DFT results

PBE predicts that the (10-10) surface plane of GaAl intermetallic (R-3m) (d_slab = 10.1 Å) (remark: doubtful) has a DOS near EF (about ±0.2 eV) of 0.349 states/eV per atom.
PBEsol predicts that hexagonal close-packed metallic lead has a DOS near EF (about ±0.2 eV) of 0.572 states/eV per atom and an average electron speed at the Fermi level of 10.41 10⁵ m/s.
PBEsol predicts that Nb2Ta2YLa3O16 (C2) has an enthalpy of mixing ΔH_mix from the C2 end members La2TaNbO8 and Y2TaNbO8 of 8.192 meV atom⁻¹ and an orientationally averaged effective hole mass (harmonic average) of 2.012 m₀.
WC predicts that chromium-site cobalt in sodium lithium chromium fluoride (NaLiCr2F8) (Immm) (1 out of 6) (remark: doubtful: the moment doesn't fit the electron count, so bands are partly filled on this k-mesh) has a total magnetic moment per cell of 18.05 μB and a largest single-site spin moment (m_max) of 2.927 μB.
PBE gives a neutral vacant boron site in ruthenium aluminum boride (RuAl2B6) (R-3m) (36 atoms per supercell, pure elements as reference) a formation energy E_f of -0.02 eV.
PBEsol+D3(BJ) predicts that a nanosheet of In4TeSe2S (Pm) (layer number N = 1) (remark: doubtful) has a VBM depth below vacuum of 5.84 eV.
LDA gives the Ni2GeSi (010) surface (P21/m) (d_slab = 6.7 Å) (remark: doubtful: it includes the strain energy of another functional's geometry) a surface energy σ of 2.17 J/m².
MACE-MPA-0 (machine-learned potential) gives the Pb2SSe (110) surface (P4/mmm) (d_slab = 6.0 Å) a surface energy σ of 0.10 J/m².
PBE+D3(BJ) predicts that W2S3Te (P3m1) has a cell parameter a of 3.234 Å and a length of lattice vector c of 12.53 Å.
PBEsol predicts that MgCd2Ag3 intermetallic (P-3m1) (remark: doubtful: it includes the strain energy of another functional's geometry) has an enthalpy of mixing ΔH_mix from the Pm-3m end members MgAg and CdAg of -16.19 meV atom⁻¹.
PBEsol+D3 predicts that the (11-20) surface of Ga2AlP2As (P3m1) (4.0 Å film) has a calculated minimum vertical band gap of 1.993 eV.
PBEsol predicts that AgCu2Sn intermetallic (Pmm2) has a cell parameter a of 4.406 Å, a unit-cell parameter b of 5.562 Å and a length of lattice vector c of 5.025 Å.
PBEsol predicts that PdSeS (P213) (remark: doubtful: the average over energy may be far from the value at the Fermi level itself, and can even change the other way) has a DOS near EF (about ±0.4 eV) of 0.553 states/eV per atom.
PBE gives the (111) surface plane of molybdenum (Mo) (Im-3m) (d_slab = 8.1 Å) a DOS near EF (about ±0.2 eV) of 0.725 states/eV per atom.
LDA predicts that PtSnS3Se (Pm) has a calculated minimum vertical band gap of 0.743 eV.
SCAN predicts that the (100) surface plane of hafnium dioxide (HfO2) (Pca21) (d_slab = 10.4 Å) has a VBM depth below vacuum of 7.45 eV.
HSE06@PBE gives the (010) surface plane of HZO (HfZrO4) (Cmmm) (d_slab = 13.8 Å) a calculated bandgap energy of 5.51 eV.
PBE predicts that a (111) film of ScPt3 (about 9 Å thick, with Al for the outermost Sc) has a calculated bandgap energy of 0.00 eV.
HSE06 predicts that the rock-salt sodium bromide (110) surface (d_slab = 8.4 Å) has a VBM depth below vacuum of 6.90 eV.
LDA+U gives NiTiO2Br2 (Pmm2) an average volume per atom of 17.0 Å³ per atom.
HSE03 gives PbSrBa2F4Cl2I2 (Pm) (remark: doubtful: it includes the strain energy of another functional's geometry) an enthalpy of mixing ΔH_mix from the Pm end members BaSrF2ClI and BaPbF2ClI of -6.615 meV atom⁻¹.
r2SCAN+rVV10 predicts that PbSb2Te4 (R-3m) has a ΔHf of -0.23 eV per atom.
PBEsol predicts that a nanosheet of NbSTe has a DOS near EF (about ±0.4 eV) of 0.620 states/eV per atom.
LDA gives a sheet of Hf3GeSe6S2 a work function of 6.23 eV.